First-principles data

According to PET-OMat-S (machine-learned potential), a substitutional Bi impurity at the Te site (3-fold site) in Cr₄VTe₈ (P-3m1, No. 164) (1 out of 16) has an energy of substitution of 1.4 eV.
At the PET-MAD-S 1.6 (machine-learned potential) level, SrLaAu₃(001) surface (Cmcm, No. 63) (film thickness 9.1 Å) shows a γ_surf of 0.9 J m⁻².
According to HSE06+D3, PtS₂ (platinum disulfide) (R-3m, No. 166) has a calculated direct band gap of 1.922 eV and a direction-averaged hole mass mh (harmonic mean) of 1.297 m₀.
According to LDA, a substitutional Mn impurity at the Nb site in TaNbC₂ (P-6m2, No. 187) (1 out of 8) has an electronic DOS in a window of about ±0.4 eV centered on the Fermi energy of 0.423 states/eV per atom, a spin polarization P close to the Fermi level of 3.07 %, a M_tot per cell of 3.227 Bohr magnetons and a maximum spin magnetic moment on a single atom of 2.811 Bohr magnetons.
According to r2SCAN+SOC, PdCu₂Sn₂(11-20) surface (P-6m2, No. 187) (film thickness 4.4 Å) has a calculated bandgap energy of 0.0 eV.
According to GGA-PBEsol, the (110) surface of AgAt (F-43m) (14.1 Å film) has a γ_surf of 0.1 J m⁻².
According to PET-MAD-S 1.6+D3(BJ) (machine-learned potential), B₄P₃As(11-20) surface (P3m1, No. 156) (film thickness 6.5 Å) has a γ_surf of 1.9 J m⁻².
At the PBEsol+DMFT level, α-titanium monoxide (C2/m, No. 12) shows a largest screened d-shell local moment in the paramagnetic phase of 0.161 Bohr magnetons, a largest equal-time local magnetic moment of any d shell of 1.475 Bohr magnetons and a QP mass enhancement of 1.316.
At the N12 level, a substitutional Ga impurity at the Si site (next to 4 Ni and 6 V) in VNiSi (P3m1, No. 156) (1 out of 12) (remark: doubtful: it includes the strain energy of another functional's geometry) shows an energy of substitution of 0.7 eV.
According to HSE06, a two-dimensional structure of CaGe₂As₂ (R-3m, No. 166) (thickness of 3 layers) has an ionisation energy of 3.8 eV.
According to PET-OMAD-S (machine-learned potential), Pb₃Sn₃S₄Se₂ (Cm, No. 8) has a cell volume per atom of 26 Å^3/atom.
According to SevenNet-l3i5 (machine-learned potential), Hf₂TiVN₄(11-20) surface (R-3m, No. 166) (film thickness 7.7 Å) has a γ_surf of 2.2 J m⁻².
At the r²SCAN level, Re substituting for W in WAlO4 (Cmmm) (1 in 4) shows a cell parameter a of 6.317 Å, a lattice parameter b of 6.644 Å, a c lattice constant of 2.831 Å, a mean dopant–neighbour distance over the 6 closest atoms of 1.971 Å and a relative change in mean atomic volume of 0.021 %.
At the LDA level, a substitutional Au impurity at the Cu site in RuCo₅Cu₂ (P-6m2, No. 187) (25% Au doping) shows an electronic DOS in a window of about ±0.4 eV centered on the Fermi energy of 1.151 states/eV per atom, a spin polarization P close to the Fermi level of -29.97 %, a M_tot per cell of 15.38 Bohr magnetons and a maximum spin magnetic moment on a single atom of 1.579 Bohr magnetons.
At the AM05 level, CdHg₂Zn₂Te₅ (C2, No. 5) (remark: doubtful: it includes the strain energy of another functional's geometry) shows a ΔEf of -0.2 eV/atom.
At the LDA level, the (100) surface of Ta3TiC4 (I4/mmm) (11.0 Å film) shows an electronic DOS in a window of about ±0.2 eV centered on the Fermi energy of 0.419 states/eV per atom.